Computed values

Q: What does DFT-r2SCAN give for NaSrLaTeO6 (space group F-43m) (remark: doubtful)?
A: The effective mass of electrons is 5.02 mₑ.

Task: estimate the DFT (LDA) result for thortveitite (scandium pyrosilicate) (+3% biaxial strain in (001), no Poisson relaxation).
Answer: effective mass of electrons 2.13 mₑ

Q: What does DFT-r2SCAN give for AgCl2Cs (space group P-3m1, no. 164)?
A: The effective mass of electrons is 0.37 mₑ.

Task: estimate the DFT-PBEsol result for O6PbSrTi2 (space group P4mm, no. 99) (in the unit cell of BaSrTi2O6) (remark: doubtful).
Answer: effective mass of electrons 0.66 mₑ

Task: estimate the DFT (LDA) result for As2Ga3P (space group Imm2, no. 44).
Answer: effective mass of electrons 0.05 mₑ

Task: estimate the r2SCAN+D3(BJ) result for O4PaY (space group I41/amd, no. 141).
Answer: effective mass of electrons 2.07 mₑ

Q: What does DFT-PBE give for O6SnSr2Ti (space group Fm-3m, no. 225) (at 10 GPa) (remark: doubtful)?
A: The effective mass of electrons is 3.11 mₑ.

Task: estimate the rev-vdW-DF2 result for Ge2SSe3Sn2 (space group Pm, no. 6) (ε_biax = +0.8% in the (001) plane) (remark: doubtful: the k-points may have missed a band edge, or a crossing of bands).
Answer: effective mass of electrons 0.25 mₑ

Task: estimate the DFT-PBEsol result for tetragonal BaTiO3 (space group P4mm) (-1.5% biaxial strain in the (100) plane).
Answer: effective mass of electrons 0.58 mₑ
As measured, unstrained BaTiO3 (P4mm) has an electron mass of 6.5 m_e.

Q: What does GFN1-xTB (tight binding) give for rock-salt silver(I) bromide (ε_biax = -0.5% in the (111) plane)?
A: The effective mass of electrons is 0.60 mₑ.
Experimentally, unstrained AgBr (rocksalt, Fm-3m) has an electron mass of 0.288 m_e (polaron mass, cyclotron resonance).

Task: estimate the DFT-PBE result for TiSi2O6 (space group C2) (-1% biaxial strain in the (001) plane) (remark: doubtful).
Answer: effective mass of electrons 5.85 mₑ

Q: What does MS2 give for ferroselite (iron diselenide)?
A: The effective mass of electrons is 0.62 mₑ.

Q: What does PBE+D3(BJ) give for S8Se2Sn4Zr (space group P3m1, no. 156)?
A: The effective mass of electrons is 0.58 mₑ.

Task: estimate the DFT-PBEsol result for As2MgO8Si (space group Amm2, no. 38) (uniaxial strain ∥ [010]: -2%).
Answer: effective mass of electrons 0.40 mₑ

Task: estimate the rev-vdW-DF2 result for BiO6Pb2Ta (space group Pmm2, no. 25).
Answer: effective mass of electrons 0.54 mₑ

Task: estimate the DFT-PBEsol result for lithium orthoplumbate (space group Cmcm, no. 63).
Answer: effective mass of electrons 0.47 mₑ